Simulation summary

orthorhombic cobalt gallium oxide CoGa2O6 (Pnnm) (AFM, alternating (001) planes) was studied in HSE06, where its calculated energy gap equals 0.65 eV.

Within r2SCAN+D3(BJ), orthorhombic K2CuC2O6 (Fdd2) (under 9 GPa) (remark: doubtful: the result may have an error that comes from the set-up or the analysis) is found to have a hole effective mass (harmonic mean over directions) of 4.607 m_e.

rhombohedral intermetallic Rb2KAu3Bi2 (R-3m) was studied in WC, where its calculated direct band gap equals 1.210 eV.

cubic ordered Ta0.5Nb0.5W0.5Mo0.5 (F-43m) (+2.25% [001] uniaxial strain) was studied in SevenNet-l3i5 (machine-learned potential), where its energy relative to the unstrained structure equals 3.606 meV per atom and its uniaxial stress (tension positive) equals 2.966 GPa.

Within r2SCAN, trigonal lithium titanium niobium oxide Li2Ti7Nb6O30 (P3) (-4.5% strain along the [1-100] axis, no transverse cell relaxation) (remark: doubtful) is found to have an effective mass of electrons of 2.98 m_e.

Within PBEsol, tetragonal intermetallic Fe4CoAl5 (P4/mmm) is found to have a unit-cell parameter a of 2.839 Å, a length of lattice vector c of 14.22 Å, a density ρ of 6.045 g/cc and an average nearest-neighbour interatomic distance of 2.459 Å.

In2GaAs3 (I4/mmm) was studied in LDA, where its average DOS within approximately ±0.2 eV of the Fermi level equals 0.546 states/eV per atom.

orthorhombic GaBPAs (Pmm2) was studied in WC, where its formation enthalpy equals -0.08 eV per atom.

tetragonal barium strontium tin oxide Ba2SrSn2O7 (I4/mmm) (under 10 GPa) was studied in r2SCAN, where its atomic volume equals 14.2 Å³ per atom.

Within r2SCAN, tetragonal intermetallic Ta5VCr2 (I4/mmm) (under biaxial strain of +4.5% in the (110) plane, other dimensions fixed) is found to have an average nearest-neighbour interatomic distance of 2.782 Å, a shortest Ta nearest-neighbour distance of 2.742 Å and a first-shell Ta bond distance (max.) of 3.627 Å.

Within HSE06, trigonal indium gallium tungsten oxide InGaWO6 (P-31c) (-1.5% [0001] uniaxial strain) is found to have a strain averaged over the two transverse directions of 0.365 %.

rhombohedral intermetallic CoAu6 (R-3m) was studied in PBEsol+DMFT, where its calculated energy gap equals 0.00 eV.

hexagonal intermetallic Hf3Zr3CoBi2 (P-62m) (under biaxial strain of +1% in the (0001) plane, other dimensions fixed) was studied in MGGAC, where its calculated energy gap equals 0.00 eV.

Within AM05, tetragonal beryllium cadmium sulfide BeCd3S4 (I-42m) (-1% [110] uniaxial strain) is found to have an effective mass of electrons of 0.18 m_e.

Within Stillinger-Weber (force field), Zn5HgSe3Te3 (P3m1) is found to have an atomic volume of 26.4 Å³ per atom.

trigonal intermetallic TiWMn4 (P-3m1) was studied in r2SCAN, where its atomic volume equals 12.2 Å³ per atom.